First-principles data

HSE06 run on TiAg₂Cs₂Te₄ (space group P2) finished: calculated E_g = 1.56 eV
rVV10 run on Pt₂VSSe₅ (space group Cm), two-dimensional crystal, 2L (remark: doubtful) finished: electron affinity (EA) = 5.18 eV
r²SCAN+rVV10 run on Cr₄V₃ (space group R3m), (11-20) surface plane, 8.1-Å-thick slab finished: WF = 4.92 eV
PBEsol+SOC run on Ni₂PtCo (space group I-4m2) finished: average DOS within approximately ±0.2 eV of the Fermi level = 1.318 states/eV per atom, largest atomic spin magnetic moment = 1.775 Bohr magnetons, maximum absolute local orbital moment = 0.084 Bohr magnetons
PBEsol run on Cu₄Ag₄Pt₃Ru₃ (space group P-1) finished: Ru–neighbour distance averaged over the 12 closest atoms = 2.690 Å
HSE06 run on pyrite-type SiN₂, (001) surface plane, 8.9-Å-thick slab finished: mean nearest-neighbour distance = 1.586 Å, slab thickness between the outermost nuclei = 7.499 Å, shortest interatomic distance d_min = 1.448 Å
AK13 run on Si₂S₃ (space group R-3) finished: direction-averaged hole mass m_h (harmonic mean) = 0.883 m₀
HSE06 run on Al₆GaP₄As₃ (space group R3m), neutral H at an interstitial site, 42-atom supercell, referenced to the pure elements (remark: doubtful: it includes the strain energy of another functional's geometry) finished: formation energy = 1.95 eV